[RPBE] isolated Al adatom at an W-alloyed A-type step edge on Al(111) (W in alternate edge sites) (remark: the same calculation in r2SCAN+rVV10 missed its lab check on barriers; the adatom is metastable, as it's lower once it enters or rearranges the surface; probably depends on the cell's size; the added element's arrangement is assumed): Ed for hopping along the lower side of the step edge = 0.694 eV, E_hop for descent over the step (from the upper edge) = 0.012 eV, Ehrlich-Schwoebel (ES) barrier, hopping mechanism, as descent saddle minus terrace saddle = -0.082 eV, Eex for descent of the step (from the upper edge) = 0.012 eV
[r²SCAN+rVV10] adsorbed In monomer at a type-B step (triangular microfacet) on Zn(0001) (remark: this method missed its lab check on barriers): Ed for hopping along the lower side of the step edge = 0.062 eV, E_hop for descent over the step (from the upper edge) = 0.188 eV, Eex for descent of the step (from the upper edge) = 0.231 eV